Computed values

[scalar-relativistic PBE0] isolated system of one neutral calcium atom and one neutral cesium atom, lowest state found, E(AB) − E(A) − E(B) (remark: not checked against measurements): interatomic potential energy U(r) at r = 2 Å = 8.217 eV, interatomic potential energy U(r) at r = 2.2 Å = 4.790 eV, interatomic potential energy U(r) at r = 2.4 Å = 2.944 eV, interatomic potential energy U(r) at r = 2.6 Å = 1.915 eV, interatomic potential energy U(r) at r = 2.8 Å = 1.285 eV, interatomic potential energy U(r) at r = 3 Å = 0.865 eV
[scalar-relativistic CCSD(T)] an isolated pair of neutral H and Mo atoms, lowest electronic state found, relative to the separate atoms (remark: not checked against measurements): interatomic potential energy U(r) at r = 0.7 Å = 36.77 eV, interatomic potential energy U(r) at r = 0.8 Å = 21.68 eV, interatomic potential energy U(r) at r = 0.9 Å = 12.62 eV, interatomic potential energy U(r) at r = 1 Å = 6.955 eV, interatomic potential energy U(r) at r = 1.1 Å = 3.304 eV, interatomic potential energy U(r) at r = 1.2 Å = 0.934 eV
[scalar-relativistic r2SCAN] isolated system of one neutral scandium atom and one neutral arsenic atom, lowest state found, E(AB) − E(A) − E(B) (remark: not checked against measurements): interatomic potential energy U(r) at r = 1.2 Å = 45.45 eV, interatomic potential energy U(r) at r = 1.3 Å = 29.42 eV, interatomic potential energy U(r) at r = 1.4 Å = 18.91 eV, interatomic potential energy U(r) at r = 1.5 Å = 11.61 eV, interatomic potential energy U(r) at r = 1.6 Å = 6.702 eV, interatomic potential energy U(r) at r = 1.8 Å = 0.769 eV
[scalar-relativistic MP2] an isolated pair of neutral Nb and In atoms, lowest electronic state found, relative to the separate atoms (remark: not checked against measurements): interatomic potential energy U(r) at r = 0.4 Å = 5539.0 eV, interatomic potential energy U(r) at r = 0.45 Å = 3940.2 eV, interatomic potential energy U(r) at r = 0.5 Å = 2904.1 eV, interatomic potential energy U(r) at r = 0.6 Å = 1674.9 eV, interatomic potential energy U(r) at r = 0.7 Å = 989.0 eV, interatomic potential energy U(r) at r = 0.8 Å = 583.3 eV
[scalar-relativistic LDA] an isolated pair of neutral Li and Ta atoms, lowest electronic state found, relative to the separate atoms (remark: not checked against measurements; lacks spin-orbit coupling, which matters here): interatomic potential energy U(r) at r = 2.2 Å = -1.320 eV
[scalar-relativistic ωB97M-V] isolated system of one neutral palladium atom and one neutral lutetium atom, lowest state found, E(AB) − E(A) − E(B) (remark: not checked against measurements): interatomic potential energy U(r) at r = 0.8 Å = 625.4 eV, interatomic potential energy U(r) at r = 0.9 Å = 367.4 eV, interatomic potential energy U(r) at r = 1 Å = 220.1 eV, interatomic potential energy U(r) at r = 1.1 Å = 134.3 eV, interatomic potential energy U(r) at r = 1.2 Å = 82.84 eV, interatomic potential energy U(r) at r = 1.3 Å = 51.00 eV
[scalar-relativistic Hartree-Fock] an isolated pair of neutral Sr and Pd atoms, lowest electronic state found, relative to the separate atoms (remark: not checked against measurements): interatomic potential energy U(r) at r = 0.3 Å = 10462.7 eV, interatomic potential energy U(r) at r = 0.35 Å = 7112.6 eV, interatomic potential energy U(r) at r = 0.4 Å = 5053.5 eV, interatomic potential energy U(r) at r = 0.45 Å = 3546.6 eV, interatomic potential energy U(r) at r = 0.5 Å = 2557.6 eV, interatomic potential energy U(r) at r = 0.6 Å = 1445.3 eV
[scalar-relativistic r2SCAN] isolated system of one neutral nitrogen atom and one neutral silicon atom, lowest state found, E(AB) − E(A) − E(B) (remark: not checked against measurements): interatomic potential energy U(r) at r = 0.4 Å = 506.2 eV, interatomic potential energy U(r) at r = 0.45 Å = 365.8 eV, interatomic potential energy U(r) at r = 0.5 Å = 270.5 eV, interatomic potential energy U(r) at r = 0.6 Å = 158.2 eV, interatomic potential energy U(r) at r = 0.7 Å = 99.42 eV, interatomic potential energy U(r) at r = 0.8 Å = 64.47 eV
[scalar-relativistic LDA] isolated system of one neutral ruthenium atom and one neutral barium atom, lowest state found, E(AB) − E(A) − E(B) (remark: not checked against measurements): interatomic potential energy U(r) at r = 0.35 Å = 9032.3 eV, interatomic potential energy U(r) at r = 0.4 Å = 6242.7 eV, interatomic potential energy U(r) at r = 0.45 Å = 4504.2 eV, interatomic potential energy U(r) at r = 0.5 Å = 3332.3 eV, interatomic potential energy U(r) at r = 0.6 Å = 1880.0 eV, interatomic potential energy U(r) at r = 0.7 Å = 1082.0 eV
[scalar-relativistic Hartree-Fock] an isolated pair of neutral F atoms, lowest electronic state found, relative to the separate atoms (remark: not checked against measurements): interatomic potential energy U(r) at r = 0.07 Å = 10530.1 eV, interatomic potential energy U(r) at r = 0.1 Å = 6255.3 eV, interatomic potential energy U(r) at r = 0.125 Å = 4380.9 eV, interatomic potential energy U(r) at r = 0.15 Å = 3218.0 eV, interatomic potential energy U(r) at r = 0.2 Å = 1934.7 eV, interatomic potential energy U(r) at r = 0.25 Å = 1268.4 eV
[scalar-relativistic LDA] isolated system of one neutral vanadium atom and one neutral thallium atom, lowest state found, E(AB) − E(A) − E(B) (remark: not checked against measurements): interatomic potential energy U(r) at r = 0.7 Å = 755.9 eV, interatomic potential energy U(r) at r = 0.8 Å = 447.4 eV, interatomic potential energy U(r) at r = 0.9 Å = 276.8 eV
[scalar-relativistic MP2] an isolated pair of neutral Pd and Bi atoms, lowest electronic state found, relative to the separate atoms (remark: not checked against measurements): interatomic potential energy U(r) at r = 0.8 Å = 829.9 eV, interatomic potential energy U(r) at r = 0.9 Å = 513.0 eV, interatomic potential energy U(r) at r = 1 Å = 325.9 eV, interatomic potential energy U(r) at r = 1.1 Å = 211.6 eV
[scalar-relativistic CCSD(T)] isolated system of one neutral aluminum atom and one neutral hafnium atom, lowest state found, E(AB) − E(A) − E(B) (remark: not checked against measurements; lacks spin-orbit coupling, which matters here; less sure, as one determinant describes the pair poorly): interatomic potential energy U(r) at r = 2 Å = 1.103 eV
[scalar-relativistic ωB97M-V] isolated system of one neutral bromine atom and one neutral niobium atom, lowest state found, E(AB) − E(A) − E(B) (remark: not checked against measurements): interatomic potential energy U(r) at r = 0.3 Å = 9037.5 eV, interatomic potential energy U(r) at r = 0.35 Å = 6038.9 eV, interatomic potential energy U(r) at r = 0.4 Å = 4202.9 eV, interatomic potential energy U(r) at r = 0.45 Å = 3056.4 eV, interatomic potential energy U(r) at r = 0.5 Å = 2222.5 eV, interatomic potential energy U(r) at r = 0.6 Å = 1184.4 eV
[scalar-relativistic MP2] an isolated pair of neutral Y and Mo atoms, lowest electronic state found, relative to the separate atoms (remark: not checked against measurements): interatomic potential energy U(r) at r = 1.8 Å = 0.526 eV, interatomic potential energy U(r) at r = 2.2 Å = -0.712 eV
[scalar-relativistic Hartree-Fock] an isolated pair of neutral Ar and Pb atoms, lowest electronic state found, relative to the separate atoms (remark: not checked against measurements): interatomic potential energy U(r) at r = 0.3 Å = 8562.4 eV, interatomic potential energy U(r) at r = 0.35 Å = 5787.6 eV, interatomic potential energy U(r) at r = 0.4 Å = 4023.7 eV, interatomic potential energy U(r) at r = 0.45 Å = 2867.2 eV, interatomic potential energy U(r) at r = 0.5 Å = 2097.2 eV, interatomic potential energy U(r) at r = 0.6 Å = 1204.3 eV
[scalar-relativistic MP2] isolated system of one neutral iron atom and one neutral tungsten atom, lowest state found, E(AB) − E(A) − E(B) (remark: not checked against measurements; lacks spin-orbit coupling, which matters here; less sure, as one determinant describes the pair poorly): interatomic potential energy U(r) at r = 1.1 Å = 65.74 eV
[scalar-relativistic Hartree-Fock] isolated system of one neutral argon atom and one neutral gallium atom, lowest state found, E(AB) − E(A) − E(B) (remark: not checked against measurements): interatomic potential energy U(r) at r = 1.8 Å = 5.312 eV, interatomic potential energy U(r) at r = 2 Å = 2.919 eV, interatomic potential energy U(r) at r = 2.2 Å = 1.673 eV, interatomic potential energy U(r) at r = 2.4 Å = 0.980 eV, interatomic potential energy U(r) at r = 2.6 Å = 0.577 eV, interatomic potential energy U(r) at r = 2.8 Å = 0.338 eV
[scalar-relativistic CCSD(T)] an isolated pair of neutral Pd and Pt atoms, lowest electronic state found, relative to the separate atoms (remark: not checked against measurements): interatomic potential energy U(r) at r = 0.4 Å = 8028.8 eV, interatomic potential energy U(r) at r = 1 Å = 265.3 eV
[scalar-relativistic Hartree-Fock] an isolated pair of neutral Te and Re atoms, lowest electronic state found, relative to the separate atoms (remark: not checked against measurements): interatomic potential energy U(r) at r = 0.4 Å = 8446.9 eV, interatomic potential energy U(r) at r = 0.45 Å = 5852.5 eV, interatomic potential energy U(r) at r = 0.5 Å = 4191.8 eV, interatomic potential energy U(r) at r = 0.6 Å = 2311.3 eV, interatomic potential energy U(r) at r = 0.7 Å = 1330.7 eV, interatomic potential energy U(r) at r = 0.8 Å = 790.6 eV
[scalar-relativistic ωB97M-V] isolated system of one neutral molybdenum atom and one neutral osmium atom, lowest state found, E(AB) − E(A) − E(B) (remark: not checked against measurements): interatomic potential energy U(r) at r = 0.8 Å = 646.4 eV, interatomic potential energy U(r) at r = 0.9 Å = 380.5 eV, interatomic potential energy U(r) at r = 1 Å = 225.9 eV
[scalar-relativistic ωB97M-V] isolated system of one neutral carbon atom and one neutral cobalt atom, lowest state found, E(AB) − E(A) − E(B) (remark: not checked against measurements): interatomic potential energy U(r) at r = 0.35 Å = 919.6 eV, interatomic potential energy U(r) at r = 0.4 Å = 657.9 eV, interatomic potential energy U(r) at r = 0.45 Å = 476.9 eV, interatomic potential energy U(r) at r = 0.5 Å = 345.6 eV, interatomic potential energy U(r) at r = 0.6 Å = 178.7 eV, interatomic potential energy U(r) at r = 0.7 Å = 92.07 eV
[scalar-relativistic MP2] isolated system of one neutral helium atom and one neutral strontium atom, lowest state found, E(AB) − E(A) − E(B) (remark: not checked against measurements): interatomic potential energy U(r) at r = 1.3 Å = 9.061 eV, interatomic potential energy U(r) at r = 1.4 Å = 6.407 eV, interatomic potential energy U(r) at r = 1.5 Å = 4.543 eV, interatomic potential energy U(r) at r = 1.6 Å = 3.247 eV, interatomic potential energy U(r) at r = 1.8 Å = 1.741 eV, interatomic potential energy U(r) at r = 2 Å = 1.030 eV
[scalar-relativistic MP2] isolated system of one neutral potassium atom and one neutral selenium atom, lowest state found, E(AB) − E(A) − E(B) (remark: not checked against measurements): interatomic potential energy U(r) at r = 1.5 Å = 16.44 eV, interatomic potential energy U(r) at r = 1.6 Å = 11.48 eV, interatomic potential energy U(r) at r = 1.8 Å = 4.861 eV, interatomic potential energy U(r) at r = 2 Å = 1.273 eV, interatomic potential energy U(r) at r = 2.2 Å = -0.645 eV, interatomic potential energy U(r) at r = 2.4 Å = -1.594 eV
[scalar-relativistic LDA] isolated system of one neutral beryllium atom and one neutral tantalum atom, lowest state found, E(AB) − E(A) − E(B) (remark: not checked against measurements): interatomic potential energy U(r) at r = 0.45 Å = 637.9 eV, interatomic potential energy U(r) at r = 0.5 Å = 464.5 eV, interatomic potential energy U(r) at r = 0.6 Å = 260.8 eV
[scalar-relativistic MP2] isolated system of one neutral boron atom and one neutral mercury atom, lowest state found, E(AB) − E(A) − E(B) (remark: not checked against measurements): interatomic potential energy U(r) at r = 1.8 Å = 0.810 eV, interatomic potential energy U(r) at r = 2 Å = 0.045 eV, interatomic potential energy U(r) at r = 2.2 Å = -0.168 eV
[scalar-relativistic Hartree-Fock] isolated system of one neutral calcium atom and one neutral lutetium atom, lowest state found, E(AB) − E(A) − E(B) (remark: not checked against measurements): interatomic potential energy U(r) at r = 2.2 Å = 3.189 eV, interatomic potential energy U(r) at r = 2.4 Å = 1.704 eV, interatomic potential energy U(r) at r = 2.6 Å = 0.750 eV, interatomic potential energy U(r) at r = 2.8 Å = 0.174 eV
[scalar-relativistic ωB97M-V] an isolated pair of neutral B and Tl atoms, lowest electronic state found, relative to the separate atoms (remark: not checked against measurements): interatomic potential energy U(r) at r = 0.2 Å = 6432.7 eV, interatomic potential energy U(r) at r = 0.25 Å = 3989.9 eV, interatomic potential energy U(r) at r = 0.3 Å = 2630.8 eV, interatomic potential energy U(r) at r = 0.35 Å = 1790.0 eV, interatomic potential energy U(r) at r = 0.4 Å = 1255.1 eV, interatomic potential energy U(r) at r = 0.45 Å = 907.9 eV
[scalar-relativistic MP2] isolated system of one neutral krypton atom and one neutral zirconium atom, lowest state found, E(AB) − E(A) − E(B) (remark: not checked against measurements): interatomic potential energy U(r) at r = 0.8 Å = 446.7 eV, interatomic potential energy U(r) at r = 0.9 Å = 293.1 eV, interatomic potential energy U(r) at r = 1 Å = 195.4 eV, interatomic potential energy U(r) at r = 1.1 Å = 132.1 eV, interatomic potential energy U(r) at r = 1.2 Å = 91.04 eV, interatomic potential energy U(r) at r = 1.3 Å = 62.00 eV
[scalar-relativistic LDA] isolated system of one neutral tin atom and one neutral hafnium atom, lowest state found, E(AB) − E(A) − E(B) (remark: not checked against measurements): interatomic potential energy U(r) at r = 0.9 Å = 425.5 eV, interatomic potential energy U(r) at r = 1 Å = 268.0 eV
[scalar-relativistic r2SCAN] isolated system of one neutral yttrium atom and one neutral lanthanum atom, lowest state found, E(AB) − E(A) − E(B) (remark: not checked against measurements; r2SCAN's free La atom has a configuration that isn't the lowest in CCSD(T)): interatomic potential energy U(r) at r = 1.1 Å = 179.0 eV, interatomic potential energy U(r) at r = 1.2 Å = 120.9 eV, interatomic potential energy U(r) at r = 1.3 Å = 82.03 eV, interatomic potential energy U(r) at r = 1.4 Å = 55.20 eV, interatomic potential energy U(r) at r = 1.5 Å = 36.77 eV, interatomic potential energy U(r) at r = 1.6 Å = 24.28 eV
[scalar-relativistic Hartree-Fock] isolated system of one neutral hydrogen atom and one neutral gold atom, lowest state found, E(AB) − E(A) − E(B) (remark: not checked against measurements): interatomic potential energy U(r) at r = 0.3 Å = 525.8 eV, interatomic potential energy U(r) at r = 0.35 Å = 362.6 eV, interatomic potential energy U(r) at r = 0.4 Å = 256.5 eV, interatomic potential energy U(r) at r = 0.45 Å = 184.2 eV, interatomic potential energy U(r) at r = 0.5 Å = 133.9 eV, interatomic potential energy U(r) at r = 0.6 Å = 72.68 eV